Formula	Space group	experimental value	Functional	Result
inverse Heusler Fe2CoSi	F-43m	-	DFT (LDA)	spin magnetic moment of Fe 2.48 μ_B; spin magnetic moment of Co 1.00 μ_B
Fe7C3	Pnma, No. 62	-	vdW-DF-cx	spin magnetic moment of Fe 1.80 μ_B
calcite-type FeCO3	-	ordered moment = 5 μB (calcite type, for Fe, neutron diffraction)	PBE0	spin magnetic moment of Fe 3.50 μ_B
berthierite (FeSb2S4)	-	-	DFT (r2SCAN)	spin magnetic moment of Fe 3.38 μ_B